{"compound": "zirconium trisulphide (ZrS₃)", "space_group": "No. 11", "system": "substitutional Bi impurity at the Zr site, 1 out of 8", "method": "rVV10", "total spin moment per cell [Bohr magnetons]": 1, "maximum spin magnetic moment on a single atom [Bohr magnetons]": 0.120}
{"compound": "ScHf₂Si₂(100) surface", "space_group": "No. 127", "system": "7.0 Å thick film", "method": "hybrid DFT (HSE06)", "remark": "doubtful: it includes the strain energy of another functional's geometry", "surface energy per unit area [J/m²]": 2.15}
{"compound": "fcc Ir", "space_group": "Fm-3m", "system": "neutral Ir interstitial, 27-atom cell, from the pure elements", "method": "DFT-PBEsol", "E_form [eV]": 11.75}
{"compound": "CaB2GeO6", "space_group": "R-3", "system": "Cr substituting for Ge, 1 in 4", "method": "optB86b-vdW", "remark": "doubtful: it includes the strain energy of another functional's geometry", "ΔE_sub [eV]": 0.00}
{"compound": "W₅Mo₅Ge₆", "space_group": "No. 1", "system": "neutral Ge vacancy (next to 5 Mo and 5 W), 32-site supercell, all Δμ = 0 relative to the elemental phases", "method": "SOGGA", "remark": "doubtful: it includes the strain energy of another functional's geometry", "E_form [eV]": 2.60}
{"compound": "TaMnCo2", "space_group": "Fm-3m", "system": "neutral Mn vacancy, 32-atom cell, from the pure elements", "method": "r²SCAN+rVV10", "E_form [eV]": 3.59}
{"compound": "NbW₄CN₄", "space_group": "No. 156", "system": "substitutional O impurity at the N site (site 2 of 4), 1 out of 16", "method": "DFT (r2SCAN)", "density of states N(E) averaged over approximately EF ± 0.4 eV [states/eV per atom]": 0.300}
{"compound": "SbSe₂", "space_group": "No. 12", "system": "nanosheet, 2 ML", "method": "rVV10", "valence band maximum below the vacuum level [eV]": 5.00}
{"compound": "Pd₄AgZn₅", "space_group": "No. 123", "system": "substitutional Pt impurity at the Ag site, 1 out of 4", "method": "MS1", "remark": "doubtful: it includes the strain energy of another functional's geometry", "ΔE_sub [eV]": -1.05}
{"compound": "Mg2Pt", "space_group": "I4/mcm", "system": "(101) surface, 6.3 Å film", "method": "DFT (r2SCAN)", "workfunction [eV]": 3.91}
{"compound": "InBN2", "space_group": "I-42d", "system": "(110) surface, 4.8 Å film", "method": "DFT (r2SCAN)", "computed min. direct gap [eV]": 0.871}
{"compound": "InSnI₃", "space_group": "No. 12", "method": "PET-OMAD-S+D3(BJ) (machine-learned potential)", "remark": "doubtful: it relaxed to a cell whose proportions differ from the given one's by over 8%", "bulk modulus B [GPa]": 20}